Zn2SnGeO6 (R3, no. 146), +1% biaxial strain in the (0001) plane / DFT (r2SCAN) / energy difference ΔE with respect to the unstrained lattice: 2.646 meV per atom / average in-plane stress (tensile positive): 4.126 GPa
Li2Ag3In3 (Cm), +3% biaxial strain in the (001) plane / PBE+D3(BJ) / energy difference ΔE with respect to the unstrained lattice: 10.86 meV per atom / average in-plane stress (tensile positive): 3.026 GPa
Sc2In (P63/mmc), +0.5% biaxial strain in the (11-20) plane / MACE-MPA-0 (machine-learned potential) / energy difference ΔE with respect to the unstrained lattice: 0.444 meV per atom / average in-plane stress (tensile positive): 0.605 GPa
Ge3Sn (P-3m1), -0.8% biaxial strain in the (0001) plane / SevenNet-l3i5 (machine-learned potential) / energy difference ΔE with respect to the unstrained lattice: 0.906 meV per atom / average in-plane stress (tensile positive): -0.656 GPa
Bi2Sb2S3Te3 (R3m, no. 160), +3% biaxial strain in the (001) plane / SevenNet-0+D3(BJ) (machine-learned potential) / energy difference ΔE with respect to the unstrained lattice: 9.143 meV per atom / average in-plane stress (tensile positive): 1.687 GPa
PbSi5N8 (R-3m), +3% biaxial strain in the (0001) plane / DFT-PBEsol / energy difference ΔE with respect to the unstrained lattice: 30.75 meV per atom / average in-plane stress (tensile positive): 16.59 GPa
ScInGa2O6 (P-3m1, no. 164), -3% biaxial strain in the (10-10) plane, other dimensions held / DFT-PBE / energy difference ΔE with respect to the unstrained lattice: 27.31 meV per atom / average in-plane stress (tensile positive): -13.30 GPa
Y2Sc5GaN8 (P4/mmm, no. 123), -1% biaxial strain in the (001) plane / SevenNet-l3i5 (machine-learned potential) / energy difference ΔE with respect to the unstrained lattice: 2.865 meV per atom / average in-plane stress (tensile positive): -3.852 GPa
FeGeSi (Ima2), +3.6% shear strain between [001] and [100] / PET-OMat-S (machine-learned potential) / energy difference ΔE with respect to the unstrained lattice: 3.218 meV per atom / shear stress component: 2.084 GPa
GaAl7P8 (R3m), +2% biaxial strain in the (11-20) plane / PET-MAD-S 1.6+D3(BJ) (machine-learned potential) / energy difference ΔE with respect to the unstrained lattice: 8.771 meV per atom / average in-plane stress (tensile positive): 3.382 GPa
GeSi7C8 (P3m1), -2.25% uniaxial strain along [0001], other dimensions held / PET-OMat-S (machine-learned potential) / energy difference ΔE with respect to the unstrained lattice: 9.139 meV per atom / uniaxial stress (+ tensile, − compressive): -12.32 GPa
TaNbSe3 (P21/m), +3% uniaxial strain along [010] / PET-OMAD-S (machine-learned potential) / energy difference ΔE with respect to the unstrained lattice: 5.000 meV per atom / uniaxial stress (+ tensile, − compressive): 2.739 GPa
Cd3HgTe4 (Cm, no. 8), -1% biaxial strain in the (010) plane / Stillinger-Weber (force field) / energy difference ΔE with respect to the unstrained lattice: 1.590 meV per atom / average in-plane stress (tensile positive): -0.744 GPa
Ba2ZrSnO6 (P4/mmm, no. 123), -1% uniaxial strain along [001] / DFT-PBEsol / energy difference ΔE with respect to the unstrained lattice: 1.320 meV per atom / uniaxial stress (+ tensile, − compressive): -2.794 GPa
Y2Bi2Se3Te3 (Cm, no. 8), -4.5% biaxial strain in the (100) plane, other dimensions held / r2SCAN+D3(BJ) / energy difference ΔE with respect to the unstrained lattice: 42.81 meV per atom / average in-plane stress (tensile positive): -5.302 GPa
InGa7Se8 (P3m1, no. 156), -4.5% biaxial strain in the (0001) plane, other dimensions held / MACE-MPA-0+D3(BJ) (machine-learned potential) / energy difference ΔE with respect to the unstrained lattice: 40.56 meV per atom / average in-plane stress (tensile positive): -6.492 GPa
InGa2Al2Sb5 (Cm, no. 8), +2.4% biaxial strain in the (010) plane / PET-OMAD-S (machine-learned potential) / energy difference ΔE with respect to the unstrained lattice: 10.11 meV per atom / average in-plane stress (tensile positive): 2.209 GPa
HfWN2 (P-6, no. 174), +0.8% biaxial strain in the (0001) plane / SevenNet-l3i5 (machine-learned potential) / energy difference ΔE with respect to the unstrained lattice: 1.535 meV per atom / average in-plane stress (tensile positive): 2.525 GPa
ScCu2InO4 (C2/m, no. 12), +3% uniaxial strain along [001] / DFT-PBEsol / energy difference ΔE with respect to the unstrained lattice: 4.655 meV per atom / uniaxial stress (+ tensile, − compressive): 3.954 GPa
Co3Ni3Sb2 (P4mm), +1% uniaxial strain along [100], other dimensions held / SevenNet-l3i5 (machine-learned potential) / energy difference ΔE with respect to the unstrained lattice: 0.942 meV per atom / uniaxial stress (+ tensile, − compressive): 2.322 GPa
Y2HfSiO7 (Cm, no. 8), -0.5% uniaxial strain along [001] / DFT (LDA) / energy difference ΔE with respect to the unstrained lattice: 0.103 meV per atom / uniaxial stress (+ tensile, − compressive): -0.478 GPa
KLiH2O2 (Pm, no. 6), -2% biaxial strain in the (100) plane / SevenNet-l3i5 (machine-learned potential) / energy difference ΔE with respect to the unstrained lattice: 1.473 meV per atom / average in-plane stress (tensile positive): -0.934 GPa
Bi6TeSe5 (P3m1, no. 156), -1.5% biaxial strain in the (0001) plane, other dimensions held / PBE+D3 / energy difference ΔE with respect to the unstrained lattice: 4.656 meV per atom / average in-plane stress (tensile positive): -1.668 GPa
Mo4Ag (Fmmm, no. 69), +1.5% uniaxial strain along [010] / EAM (force field) / energy difference ΔE with respect to the unstrained lattice: 2.897 meV per atom / uniaxial stress (+ tensile, − compressive): 3.836 GPa